| compound | system | theory | remark | result |
|---|---|---|---|---|
| amorphous Ga-Zn oxide (Ga:Zn = 1:1) | Zn atom (bonded to 4 O; 3.21 Å from the defect) at interstitial H (charge -1; as a hydroxyl; nearest metals Zn at 2.4 Å, Zn at 2.4 Å, Zn at 2.6 Å, Zn at 2.7 Å and Zn at 3.2 Å) | r2SCAN | such values missed their lab check; a learned potential made the glass; metals trap two of the electrons; includes a lasting rearrangement of the glass; the sign means little, as η is near 1 | C_Q (e²qQ/h) of ⁶⁷Zn -7.8 MHz; EFG asymmetry parameter η 0.93 |
| a-In–Ga–Zn–O with cation ratio In:Ga:Zn = 1:4:1 | Zn atom (bonded to 5 O; 2.91 Å from the defect) at an O vacancy holding one H (charge -1; as H on metal; the missing O was bonded to 2 Ga; nearest metals Ga at 1.9 Å, Ga at 2.3 Å, Zn at 2.6 Å, Ga at 2.9 Å and Zn at 3.0 Å) | LAK on r²SCAN geometries | such values missed their lab check; a learned potential made the glass; metals trap two of the electrons, and in HSE06 such forms are almost never as stable as charge +1 | C_Q (e²qQ/h) of ⁶⁷Zn -13.2 MHz |
| gallium zinc oxide (amorphous, 1 Ga per 2 Zn) | Zn atom (bonded to 4 O; 3.78 Å from the defect) at an O vacancy holding one H (charge -1; as H on metal; the missing O was bonded to 2 Ga and 1 Zn; nearest metals Zn at 1.8 Å, Ga at 1.9 Å, Ga at 2.1 Å, Zn at 2.7 Å and Ga at 3.4 Å) | r2SCAN | such values missed their lab check; a learned potential made the glass; metals trap two of the electrons, and in HSE06 such forms are almost never as stable as charge +1 | C_Q (e²qQ/h) of ⁶⁷Zn 37.6 MHz; EFG asymmetry parameter η 0.52 |
| indium zinc oxide (amorphous, 1 In per 5 Zn) | Zn atom (bonded to 4 O; 3.83 Å from the defect) at an O vacancy (charge 0; the missing O was bonded to 4 Zn; nearest metals Zn at 1.6 Å, Zn at 1.8 Å, Zn at 1.8 Å, Zn at 2.2 Å and Zn at 2.7 Å) | r2SCAN | such values missed their lab check; a learned potential made the glass; it may ionize in a larger cell | C_Q (e²qQ/h) of ⁶⁷Zn 16.1 MHz; EFG asymmetry parameter η 0.49 |
| a-In–Ga–Zn–O with cation ratio In:Ga:Zn = 1:3:6 | Zn atom (bonded to 4 O at 1.95 to 2.02 Å), defect-free, quenched sample 5 | r²SCAN with semicore states | such values missed their lab check; a learned potential made the glass | C_Q (e²qQ/h) of ⁶⁷Zn 20.3 MHz |
| gallium zinc oxide (amorphous, 2 Ga per 1 Zn) | Zn atom (bonded to 4 O; to 5 O without the defect; 3.87 Å from the defect) at interstitial H (charge -1; as a hydroxyl; nearest metals Ga at 2.2 Å, Ga at 2.2 Å, Zn at 2.4 Å, Ga at 2.9 Å and Ga at 3.1 Å) | LAK on r²SCAN geometries | such values missed their lab check; a learned potential made the glass; metals trap two of the electrons | C_Q (e²qQ/h) of ⁶⁷Zn 17.6 MHz |
| indium zinc oxide (amorphous, 2 In per 1 Zn) | Zn atom (bonded to 4 O; 3.36 Å from the defect) at interstitial H (charge +1; as a hydroxyl; nearest metals Zn at 2.4 Å, In at 2.8 Å, In at 2.8 Å, In at 2.9 Å and In at 3.2 Å) | HSE06 on r²SCAN geometries | such values missed their lab check; a learned potential made the glass | C_Q (e²qQ/h) of ⁶⁷Zn -16.2 MHz |
| amorphous In-Ga-Zn oxide (In:Ga:Zn = 2:1:3) | Zn atom (bonded to 4 O and 1 H; to 5 O without the defect; 1.78 Å from the defect) at an O vacancy with one H 2.6 Å away (charge -1; as H on metal; the missing O was bonded to 3 In and 1 Zn; the metals nearest to the vacant site are In at 1.8 Å, Zn at 2.3 Å, In at 2.3 Å, In at 2.6 Å and Zn at 2.8 Å) | LAK on r²SCAN geometries | such values missed their lab check; a learned potential made the glass; it may ionize in a larger cell; metals trap two of the electrons, and in HSE06 such forms are almost never as stable as charge +1 | C_Q (e²qQ/h) of ⁶⁷Zn 18.2 MHz |
| indium zinc oxide (amorphous, 1 In per 1 Zn) | Zn atom (bonded to 4 O at 1.95 to 1.99 Å), defect-free, quenched sample 5 | LAK on r²SCAN geometries | such values missed their lab check; a learned potential made the glass | C_Q (e²qQ/h) of ⁶⁷Zn 12.6 MHz |
| amorphous In-Ga-Zn oxide (In:Ga:Zn = 2:1:1) | Zn atom (bonded to 4 O and 1 H; to 4 O without the defect; 2.10 Å from the defect) at an O vacancy with one H 2.6 Å away (charge -1; as H on metal; the missing O was bonded to 1 In, 1 Ga and 2 Zn; the metals nearest to the vacant site are Ga at 1.6 Å, In at 1.7 Å, Zn at 2.2 Å, Zn at 2.3 Å and Zn at 3.6 Å) | LAK on r²SCAN geometries | such values missed their lab check; a learned potential made the glass; metals trap two of the electrons, and in HSE06 such forms are almost never as stable as charge +1 | C_Q (e²qQ/h) of ⁶⁷Zn -21.4 MHz |
| amorphous In-Zn oxide (In:Zn = 1:2) | Zn atom (bonded to 3 O and 1 H; to 4 O without the defect; 1.72 Å from the defect) at an O vacancy holding one H (charge +1; as H on metal; the missing O was bonded to 1 In and 3 Zn; nearest metals Zn at 1.9 Å, Zn at 1.9 Å, In at 2.4 Å, Zn at 2.8 Å and In at 3.0 Å) | LAK on r²SCAN geometries | such values missed their lab check; a learned potential made the glass; includes a lasting rearrangement of the glass | C_Q (e²qQ/h) of ⁶⁷Zn 17.4 MHz |
| gallium zinc oxide (amorphous, 5 Ga per 1 Zn) | Zn atom (bonded to 6 O at 2.05 to 2.42 Å), defect-free, quenched sample 6 | LAK on r²SCAN geometries | such values missed their lab check; a learned potential made the glass | C_Q (e²qQ/h) of ⁶⁷Zn 11.0 MHz |
| amorphous In-Zn oxide (In:Zn = 1:3) | Zn atom (with a share of the trapped electrons; neighbours O at 1.92, 1.99 and 2.13 Å; nearest metal Zn at 2.39 Å; 1.83 Å from the defect) at an O vacancy with one H 3.9 Å away (charge -1; as H on metal; the missing O was bonded to 1 In and 3 Zn; the metals nearest to the vacant site are Zn at 1.5 Å, Zn at 1.7 Å, Zn at 1.8 Å, Zn at 2.6 Å and Zn at 2.9 Å) | r2SCAN | such values missed their lab check; a learned potential made the glass; metals trap two of the electrons, and in HSE06 such forms are almost never as stable as charge +1 | C_Q (e²qQ/h) of ⁶⁷Zn 24.8 MHz; EFG asymmetry parameter η 0.67 |
| a-In–Ga–Zn–O with cation ratio In:Ga:Zn = 2:1:2 | Zn atom (bonded to 4 O; 3.86 Å from the defect) at an O vacancy with one H 2.2 Å away (charge -1; as H on metal; the missing O was bonded to 3 In and 1 Ga; the metals nearest to the vacant site are Ga at 1.6 Å, In at 2.2 Å, In at 2.5 Å, In at 2.5 Å and Ga at 3.4 Å) | LAK on r²SCAN geometries | such values missed their lab check; a learned potential made the glass; it may ionize in a larger cell; metals trap two of the electrons, and in HSE06 such forms are almost never as stable as charge +1 | C_Q (e²qQ/h) of ⁶⁷Zn 22.0 MHz |
| amorphous Ga-Zn oxide (Ga:Zn = 1:5) | Zn atom (bonded to 5 O at 1.93 to 2.27 Å), defect-free, quenched sample 6 | LAK on r²SCAN geometries | such values missed their lab check; a learned potential made the glass | C_Q (e²qQ/h) of ⁶⁷Zn -25.4 MHz |
| a-In–Ga–Zn–O with cation ratio In:Ga:Zn = 3:2:1 | Zn atom (bonded to 4 O at 1.90 to 2.05 Å), defect-free, quenched sample 7 | LAK on r²SCAN geometries | such values missed their lab check; a learned potential made the glass | C_Q (e²qQ/h) of ⁶⁷Zn -21.3 MHz |
| a-In–Ga–Zn–O with cation ratio In:Ga:Zn = 1:1:2 | Zn atom (bonded to 5 O; to 4 O without the defect; 3.60 Å from the defect) at an O vacancy holding one H (charge -1; as H on metal; the missing O was bonded to 2 In and 2 Zn; nearest metals Zn at 1.7 Å, Zn at 2.0 Å, In at 2.1 Å, In at 2.1 Å and In at 3.1 Å) | HSE06 on r²SCAN geometries | such values missed their lab check; a learned potential made the glass; it may ionize in a larger cell; metals trap two of the electrons, and in HSE06 such forms are almost never as stable as charge +1 | C_Q (e²qQ/h) of ⁶⁷Zn -16.3 MHz |
| low-density amorphous InGaZnO4 (5.24 g/cm³) | Zn atom (bonded to 4 O; 3.34 Å from the defect) at an O vacancy (charge +2; the missing O was bonded to 1 In, 1 Ga and 1 Zn; nearest metals Ga at 2.4 Å, In at 2.5 Å, Zn at 2.6 Å, Ga at 2.8 Å and Zn at 3.3 Å) | HSE06 on r²SCAN geometries | such values missed their lab check; a learned potential made the glass | C_Q (e²qQ/h) of ⁶⁷Zn -7.6 MHz |
| indium zinc oxide (amorphous, 5 In per 1 Zn) | Zn atom (bonded to 5 O; 3.37 Å from the defect) at an O vacancy holding one H (charge -1; as H on metal; the missing O was bonded to 4 In; nearest metals In at 1.7 Å, In at 2.4 Å, In at 2.4 Å, In at 2.8 Å and Zn at 3.4 Å) | LAK on r²SCAN geometries | such values missed their lab check; a learned potential made the glass; metals trap two of the electrons, and in HSE06 such forms are almost never as stable as charge +1 | C_Q (e²qQ/h) of ⁶⁷Zn -29.1 MHz |
| a-In–Ga–Zn–O with cation ratio In:Ga:Zn = 3:1:1 | Zn atom (bonded to 4 O at 1.88 to 2.05 Å), defect-free, quenched sample 7 | r²SCAN with semicore states | such values missed their lab check; a learned potential made the glass | C_Q (e²qQ/h) of ⁶⁷Zn 33.4 MHz |